otherwise H-terminated Si(001)-2×1, band of the antisymmetric deformation of CH3 bonded to Ge (2 modes per cell) at the reacting site after the step SiH3CH3(g) → SiH3* + CH3* (at the two atoms of one dimer (bare Ge and bare Ge)), 2.4 nm² per periodic cell / r²SCAN+rVV10 (remark: the product may have lower forms) / intensity-weighted mean harmonic frequency: 1439 1/cm / harmonic frequency ω of the deuterated analog (D for H): 1041 1/cm
(101) surface of α-cristobalite SiO2 with 4.9 Q³ silanols/nm², band of the Si-O stretch of OH bonded to Si (mixed with the torsion of OH bonded to Si; motion of the slab's own bonds; 2 modes per cell) at the reacting site after the step O-H* + Hf(NEtMe)4 → O-Hf(NEtMe)3* + HNEtMe, 1.6 nm² per periodic cell / r²SCAN+rVV10 (remark: such values missed their lab check in r2SCAN+rVV10; the product may have lower forms) / intensity-weighted mean harmonic frequency: 977 1/cm / harmonic frequency ω of the deuterated analog (D for H): 893 1/cm
β-Si3N4(0001) with NH2 and NH coverages of 6.0 and 6.0 nm⁻², gain peak (mostly the antisymmetric deformation of CH3 bonded to Si) in the infrared difference spectrum (after less before, reacting groups only, field normal to the surface, 20 cm-1 line width) of the step N-H* + SiMe3Cl → N-SiMe2Cl* + CH4, 1.5 nm² per periodic cell / r²SCAN+rVV10 (remark: such values missed their lab check in r2SCAN+rVV10; the product may have lower forms) / vibrational frequency in the harmonic approximation: 1446 1/cm